With MACE-MPA-0 (machine-learned potential), we obtain for the neutral nitrogen vacancy (VN) in MgHg₂N₂ (P3̄m1, #164) (35-atom host supercell, chemical potentials taken from the elemental phases) a formation energy of -2.65 eV.
Calculations on the (110) surface of B2 NiMn (Pm-3m) (6.1 Å film) with PBE (remark: doubtful: it includes the strain energy of another functional's geometry) yield a γ_surf of 1.75 J m⁻².
Calculations on a (001) slab of MnP (with a thickness of about 9 Å) with PBE (remark: doubtful: a missing or small moment may come from starting with too little spin, or none) yield a density of states within about 0.2 eV of the Fermi energy of 1.352 states/eV per atom.
With PW91, we obtain for SrPtAs (112̄0) (P6₃/mmc, #194) (film thickness 10.7 Å) a work function of 3.76 eV.
With PBE, we obtain for tantalum-site hafnium (HfTa) in TaCuS₂ (P6₃mc, #186) (1 out of 8) an energy of substitution of -1.17 eV.
With PBEsol, we obtain for a neutral In-on-Ga antisite (site 3 of 3) in In4Ga3AlN8 (P3m1) (48-atom cell, from the pure elements) a formation energy of 0.93 eV.
With BLYP, we obtain for the neutral tin vacancy (VSn) in NiAs-type PtSn (32-atom host supercell) a density of states within about 0.4 eV of the Fermi energy of 0.397 states/eV per atom.
With MS2, we obtain for HfZrTi₂Si₄Ge₄ (P2, #3) (remark: doubtful: it includes the strain energy of another functional's geometry) a mixing enthalpy with respect to P2 ZrTiSi₂Ge₂ and P2 HfTiSi₂Ge₂ of -0.977 meV/atom.
With r2SCAN+rVV10, we obtain for Nb₅Te₄ (I4/m, #87) a density of states within about 0.4 eV of the Fermi energy of 0.554 states/eV per atom.
With MACE-MPA-0 (machine-learned potential), we obtain for the neutral oxygen vacancy (VO) (site 1 of 3) in GeSi₃O₈ (C2/m, #12) (36-atom host supercell, chemical potentials taken from the elemental phases) a formation energy of 5.79 eV.
With BLYP, we obtain for YGaO₃ (R3̄c, #167) a formation energy of -2.80 eV atom⁻¹.
Calculations on the (111) surface of K2S (Fm-3m) (17.0 Å film) with r²SCAN yield a ⟨dNN⟩ of 3.205 angstrom, a film thickness t from the outermost nuclear positions of 14.96 angstrom and a closest atom–atom distance of 3.199 angstrom.